First-principles data

According to the learned potential PET-MAD, at its own relaxed structure and not DFT's, Ti₃Cu₁₁Sb₂ [P4mm] has a volume V after geometry optimisation with a machine-learned force field of 13.71 Å^3/atom, a MLIP formation energy (MLIP-relaxed structures) of -0.066 eV per atom and a machine-learned force field energy above the hull of competing phases at MLFF-optimised geometries of 126 meV atom⁻¹.